First-principles data

r2SCAN+U+rVV10 run on Be2MnI8 [C2/m] finished: formation energy = -0.47 eV per atom
r2SCAN run on HfZrB4 [P6/mmm] finished: formation energy = -1.07 eV per atom
r2SCAN+U run on NiGeO3 [Pmma] finished: formation energy = -1.57 eV per atom
r2SCAN+rVV10 run on InNb3Te3 [P21/m] finished: formation energy = -0.39 eV per atom
r2SCAN run on Cu6AmO8Cl [Fm-3m] finished: formation energy = -1.21 eV per atom
r2SCAN+rVV10 run on Rb2ZrBi2 [Ibam] finished: formation energy = -0.48 eV per atom
r2SCAN run on Co3Sn5Sb [P2/m] finished: formation energy = 0.08 eV per atom
r2SCAN run on LaY2Cu2Ga2 [R-3m] finished: formation energy = -0.45 eV per atom
r2SCAN+rVV10 run on C6H16Cl4MnN2 [P21/m] finished: formation energy = -0.45 eV per atom
r2SCAN run on AcMgHgH [P4/nmm] finished: formation energy = -0.54 eV per atom
r2SCAN run on Ca2Au5Al2 [P4/mmm] finished: formation energy = -0.62 eV per atom
r2SCAN run on Ba2Pd4InGe [P-3m1] finished: formation energy = -0.66 eV per atom
r2SCAN+rVV10 run on Ba4AgInSe6 [P21/c] finished: formation energy = -1.80 eV per atom
r2SCAN+rVV10 run on Co5RhTe12 [C2/m] finished: formation energy = -0.20 eV per atom
r2SCAN run on Ag6Zn4Al [Cmcm] finished: formation energy = 0.01 eV per atom
r2SCAN run on Ru5InSi4 [P4/mmm] finished: formation energy = -0.56 eV per atom